compound  symmetry  theory  m*_DOS (electrons) [mₑ]  N_c at room temperature [cm⁻³]  energy separation between the two lowest conduction bands [eV]  effective mass (holes) [mₑ]  density of states effective mass of holes [mₑ]  effective density of states at the valence band edge at room temperature [cm⁻³]
AgInMoO5  C2/c  DFT-r2SCAN  1.1  3.1e+19  0.66  6.3  9.3  7.1e+20